Q: What does SG4 give for Sb_Sn (site 1 of 2) in Sn2Ge9Si (P3m1) (1-in-8 replacement)?
A: The computed E_gap (HOMO-LUMO) is 0.000 eV.

Q: What does optB86b-vdW give for the (0001) TiMo4 surface (R-3m) (4.5 Å thick)?
A: The density of states within about 0.2 eV of the Fermi energy is 1.393 states/eV per atom.

Task: estimate the LDA result for a (010)-cut slab of FeCo2B (thickness: approx. 10 Å).
Answer: density of states within about 0.2 eV of the Fermi energy 1.117 states/eV per atom, spin polarization around the Fermi energy -54.23 % and highest spin moment of any atom 2.165 μB

Task: estimate the r2SCAN result for Mn substituting for Sc in Sc2PtPd (P4/mmm) (1 in 16).
Answer: cell parameter a 4.613 angstrom, c 3.307 angstrom, average distance from the dopant site to its 8 nearest neighbors 2.855 angstrom and ΔV_atom/V_atom -0.931 %